MACE-MPA-0 (machine-learned potential) gives Ti4C2PSe (space group P-6m2) (remark: without LO-TO splitting) a top zone-centre optical mode of 498 cm⁻¹. PET-OMat-S (machine-learned potential) predicts that tetragonal La2CoO4 (space group I4/mmm) has a VRH shear modulus G of 57.22 GPa, a Young's modulus (Voigt–Reuss–Hill average) of 143.5 GPa, a second-order elastic constant C11 of 183.5 GPa, a second-order elastic constant C12 of 0.61 GPa, a second-order elastic constant C13 of 81.61 GPa and a second-order elastic constant C33 of 230.5 GPa.